Computed values

Task: estimate the PBEsol result for Ga₆AsSb₅ (space group Cm) (remark: doubtful: it includes the strain energy of another functional's geometry).
Answer: formation energy -0.15 eV per atom

Q: What does rev-vdW-DF2 give for a free-standing 2D crystal of ZrHfSe₂Te₂ (space group Pm) (layer number N = 1) (remark: doubtful: it includes the strain energy of another functional's geometry)?
A: The formation energy is -1.02 eV per atom.

Task: estimate the optB88-vdW result for LaCo2Ni2Zn (space group Ama2) (remark: doubtful: it includes the strain energy of another functional's geometry).
Answer: formation energy -0.20 eV per atom

Q: What does r2SCAN give for Cs₂SeBr₆ (space group Fm-3m)?
A: The formation energy is -1.22 eV per atom.

Task: estimate the PBE result for CoAgSrAs₂ (space group P4/nmm).
Answer: formation energy -0.55 eV per atom

Task: estimate the PBEsol result for Li₂NaS₃ (space group Amm2).
Answer: formation energy -0.88 eV per atom

Q: What does r2SCAN give for Hg₃Cd₂MgTe₆ (space group P3m1)?
A: The formation energy is -0.46 eV per atom.

Q: What does revTPSS give for Na₃PSe₄ (space group P-42₁c) (remark: doubtful: it includes the strain energy of another functional's geometry)?
A: The formation energy is -0.81 eV per atom.